First-principles data

Calculations on a S atom occupying an O lattice site (S_{O}) in GaInO4Zn (P2/m) (cation-ordered structure, O site coordinated by 2 Ga + 2 Zn, average distance 1.99 Å, total magnetic moment 1 μB for q = +3 and 0 μB for q = +2, metastable configuration for q = +3) with r2SCAN (remark: one charge is never the lowest (negative U); an unsure charge correction; one charge would lose its carrier to a band; such energies were too low in their lab check) yield a vertical transition energy for radiative electron capture, initial charge state +3 of 1.59 eV and a Franck-Condon photoionization energy for hole release from charge +3 of 0.20 eV.